DFT results

## cubic K2NaZnF6 [#225], (110) face, t_film = 11.7 Å
DFT-PBEsol results
surface energy: 0.4 J/m2

## Hf2Ni2AlSb [I-42d], (100) surface, 10.5 Å film
PET-OMat-S (machine-learned potential) results
surface energy: 1.8 J/m2